Calculated properties

## glassy Si0.95Y0.05O0.439N1.024
r2SCAN meta-GGA results
remark: a learned potential made the glass
static relative permittivity: 8.229

## glassy As28Se21S51
r2SCAN meta-GGA results
remark: a learned potential made the glass
static relative permittivity: 7.797

## glassy 72.6HfO2·27.4Al2O3
r2SCAN meta-GGA results
remark: a learned potential made the glass
static relative permittivity: 15.287

## amorphous Si54Hf25Nb13Ga8 oxide
r2SCAN meta-GGA results
remark: a learned potential made the glass
static relative permittivity: 8.378

## amorphous Si53Zn31Zr16 oxide
r2SCAN meta-GGA results
remark: a learned potential made the glass
static relative permittivity: 8.539

## glassy 91.3SiO2·8.7Al2O3
r2SCAN meta-GGA results
remark: a learned potential made the glass
static relative permittivity: 4.293

## amorphous Zr53La24Hf23 oxide
r2SCAN meta-GGA results
remark: a learned potential made the glass
static relative permittivity: 23.322

## glassy 21.4La2O3·4.4Al2O3·74.2TeO2
r2SCAN meta-GGA results
remark: a learned potential made the glass
static relative permittivity: 16.525